First-principles data

We ran LDA on AlSb [I-4m2, No. 119] and found that its electronic density of states near the Fermi level (within about 0.2 eV) is 0.375 states/eV per atom and its Fermi velocity averaged over the Fermi surface is 11.72 10⁵ m/s.
We ran r2SCAN on KSe₆Te₂ [R-3m, No. 166] and found that its average volume per atom is 34.8 A^3/atom.
We ran vdW-DF2 on AlCu₂GaS₄ [I-4, No. 82] (+2.25% biaxial strain in the (001) plane) and found that its m_e* is 0.16 m_0.
When Cd4TeSe2S [P-42m] is calculated with PBEsol, the cell length a is 6.124 Å, the unit-cell edge length c is 6.129 Å, the density is 5.542 g/cm³ and the avg. NN distance r_NN is 2.606 Å.
We ran PBE on B₇N₄P₃ [R3m, No. 160] (+0.75% biaxial strain in the (0001) plane) and found that its electronic density of states near the Fermi level (within about 0.4 eV) is 0.033 states/eV per atom.
We ran PBEsol on Al₂BaO₆Zr [R32, No. 155] (at 1.5 GPa) and found that its m_e* is 1.11 m_0.
We ran LDA on HfS₂Se₂Ta [P-6m2, No. 187] and found that its electronic density of states near the Fermi level (within about 0.2 eV) is 0.550 states/eV per atom.
We ran MACE-MPA-0+D3(BJ) (machine-learned potential) on CuI [P3m1] (+2% biaxial strain in the (0001) plane, other dimensions held) and found that its strain energy per atom is 4.692 meV per atom and its average in-plane stress (tensile positive) is 1.408 GPa.